First-principles data

Q: What does PBEsol give for cobalt monosilicide (CoSi) (Pnma, no. 62) (uniaxial strain ε = -0.5% along [010])?
A: The V/N is 11.3 Å^3/atom.

Q: What does HSE06 give for Hf2SnPtS8 (C2/m, no. 12)?
A: The V/N is 22.6 Å^3/atom.